Computed values

[derived from the filling of voids (a learned potential's choice of filling)] scandium vanadium fluoride (ScVF6) (space group Fm-3m): Li insertion capacity = 124 mAh/g
[derived from the filling of voids (a learned potential's choice of filling)] magnesium manganese chromium oxide (MgMn3CrO8) (space group Cm): Li insertion capacity = 71 mAh/g
[r²SCAN+U] MnF3 (space group C2/c): Li insertion capacity = 116 mAh/g, average voltage V_ave on Li uptake = 4.08 V
[derived from the filling of voids (a learned potential's choice of filling)] iron fluoride (FeF4) (space group Fdd2), element: Li: Li insertion capacity = 193 mAh/g
[r²SCAN+U] ramsdellite MnO2: Li insertion capacity = 148 mAh/g, average voltage V_ave on Li uptake = 3.27 V
[derived from the filling of voids (a learned potential's choice of filling)] Y-Ga compound Y4Ga3 (space group P4/mmm), element: Li: Li insertion capacity = 47 mAh/g
[r²SCAN+U] rhombohedral FeF3 (space group R-3c): Li insertion capacity = 115 mAh/g, average voltage V_ave on Li uptake = 3.30 V
[r2SCAN] GdCu6O8Cl (space group Fm-3m): Li insertion capacity = 38 mAh/g, average voltage V_ave on Li uptake = 2.49 V
[derived from the filling of voids (a learned potential's choice of filling)] Co6OF11 (space group Amm2): Li insertion capacity = 46 mAh/g
[derived from the filling of voids (a learned potential's choice of filling)] ZnNiCo3O8 (space group R3m), element: Li: Li insertion capacity = 61 mAh/g